Calculations on a neutral vacant Sb site (5-fold site) in CuAgBaSb2 (P4/nmm, tetragonal) (30-atom cell, from the pure elements) with MACE-MPA-0 (machine-learned potential) yield an E_form of 1.85 eV. Calculations on a neutral vacant Sb site (5-fold site) in SnCu4Ba2Sb3 (P-4m2, tetragonal) (30-atom cell, from the pure elements) with BEEF-vdW (remark: doubtful: it includes the strain energy of another functional's geometry) yield an E_form of 2.38 eV. With r2SCAN meta-GGA, we obtain for a neutral H interstitial in Ni3Cu2Al (P-3) (36-atom cell, from the pure elements) an E_form of -0.45 eV. Calculations on a neutral Si-on-Ge antisite (6-fold site) in Ni3ZrGe2Si2 (Pm, monoclinic) (32-atom cell, from the pure elements) with r2SCAN meta-GGA yield an E_form of -0.66 eV.